Simulation summary

AuBa4Ni (space group C2/c)
functional: r²SCAN
Ba 5p PDOS per atom integrated over occupied states: 6.0
band center ε_5p − EF of occupied Ba states: -14.42 eV
Ni 3d PDOS per atom integrated over occupied states: 9.2
band center ε_3d − EF of occupied Ni states: -1.49 eV
Au 5d PDOS per atom integrated over occupied states: 9.8
band center ε_5d − EF of occupied Au states: -4.70 eV